Computed values

According to r²SCAN+D3(BJ), AuPSeS in P1 has a mean distance from Se to its nearest neighbour of 2.196 Å.